First-principles data

The etch step (*O)3SiF + HF(g) + NH3(g) → (*O)2SiF2 + *OH + NH3(g) (HF breaking the Si-O back bond, with NH3 as the proton's relay) on OH-covered SiO2 (101) surface (α-cristobalite model) with 4.9 (Si-O)3Si-OH groups per nm² (1.63 nm² cell) was studied in ωB97M-V//r²SCAN+rVV10 with a CCSD(T) cluster correction (remark: r2SCAN+rVV10 missed its lab check on barriers; a better way to the gas may need less), where its highest overall barrier between any state and a later state, with the desorption step counted equals 1.53 eV.

Within rev-vdW-DF2, outward N diffusion at Mo(111) (the most weakly bound atom of an adsorbed layer of 9.7 N atoms/nm² (5 per cell), with the others left on the surface, from its most stable site up to 2.15 Å deep to that on the surface) (remark: not checked against measurements; the layer reconstructs the surface, and other reconstructions may be lower; metastable, as a structure with one of the layer's atoms under the surface lies lower; a whole plane shifted sideways, so it may depend on the slab's size; the saddle leads to a state with another adatom moved) is found to have an overall classical barrier height (ZPE excluded) of 1.26 eV.